| crystal | symmetry | case | method | ionization potential [eV] |
|---|---|---|---|---|
| (110) Sn surface | Ia3̄ | H-terminated 8.4 Å slab | PBEsol | 4.47 |
| (112̄0) SnMgSSe surface | R3m | 5.9 Å thick layer | LDA | 5.10 |